## monoclinic SiC (carborundum) (space group Cm), neutral vacant Si site (site 5 of 5), Si-rich limit, 30-atom supercell
r2SCAN results
defect formation enthalpy ΔH_f: 1.28 eV